DFT results

A-type La2O3, La vacancy, μ_tot(q = -2) = 1 μB, μ_tot(q = -3) = 0 μB by r2SCAN (remark: one charge is never the lowest (negative U); such barriers missed their lab check, and real ones can be far lower) → classical capture barrier from the configuration-coordinate curves (electron capture at charge -2) 0.86 eV
m-HfO2, C on the O site, O site with Hf coordination number 3 and average bond distance 2.08 Å, supercell moment 0 μB for charge +2, 1 μB for charge +1, metastable atomic arrangement for charge +2 by HSE06 (remark: one charge is never the lowest (negative U); the spin is unsure; a lower electronic state was found; the host also self-traps holes; such barriers missed their lab check, and real ones can be far lower) → classical capture barrier from the configuration-coordinate curves (hole capture at charge +1) 0.50 eV, Marcus capture barrier (hole capture at charge +1) 0.47 eV
beta-Si3N4, Si self-interstitial, total magnetic moment 1 μB for q = -3 and 0 μB for q = -4, metastable configuration at q = -4 by HSE06 (remark: an unsure charge correction; such barriers missed their lab check, and real ones can be far lower) → classical capture barrier from the configuration-coordinate curves (electron capture at charge -3) 0.06 eV, Marcus capture barrier (electron capture at charge -3) 0.06 eV
wurtzite GaN [P63mc], O at an interstitial site, total magnetic moment 1 μB for q = -1 and 0 μB for q = -2, metastable configuration at q = -2 by r2SCAN (remark: one charge is never the lowest (negative U); such barriers missed their lab check, and real ones can be far lower) → classical capture barrier from the configuration-coordinate curves (electron capture at charge -1) 0.17 eV, Marcus capture barrier (electron capture at charge -1) 0.15 eV, Marcus capture barrier (hole capture at charge -2) 0.18 eV
HfZrO4 [Pc], Ga on Hf's site, net spin 2 μB at charge +1 and 1 μB at charge 0, in a metastable form at charge 0 by DD-r2SCAN (remark: the same atoms are lower as another defect; the host also self-traps holes; from an extrapolated curve; such barriers missed their lab check, and real ones can be far lower) → classical capture barrier from the configuration-coordinate curves (hole capture at charge 0) 0.01 eV, Marcus capture barrier (hole capture at charge 0) 0.01 eV
diamond cubic Si [Fd-3m], Ga on Si's site next to interstitial C, net spin 1 μB at charge 0 and 0 μB at charge -1, in a metastable form at charge 0 by HISS (remark: from an extrapolated curve; such barriers missed their lab check, and real ones can be far lower) → classical capture barrier from the configuration-coordinate curves (hole capture at charge -1) 1.62 eV
β-Ga2O3 [C2/m], As on O's site, on the O site with 4 Ga neighbours at a mean 2.01 Å, net spin 0 μB at charge +3 and 1 μB at charge +2, in a metastable form at charge +2 by HSE06 (remark: it has rearranged away from the named sites; one charge is never the lowest (negative U); from an extrapolated curve; such barriers missed their lab check, and real ones can be far lower) → classical capture barrier from the configuration-coordinate curves (electron capture at charge +3) 0.14 eV, Marcus capture barrier (electron capture at charge +3) 0.15 eV
4H-SiC [P63mc], vacancy–Mg defect pair (V(C)–Mg(Si)), h site of C, k site of Si, net magnetization 1 μB in the -1 charge state and 0 μB in the -2 charge state, -1 charge state in a metastable structure by HSE06 (remark: such barriers missed their lab check, and real ones can be far lower) → classical capture barrier from the configuration-coordinate curves (electron capture at charge -1) 0.01 eV, Marcus capture barrier (electron capture at charge -1) 0.01 eV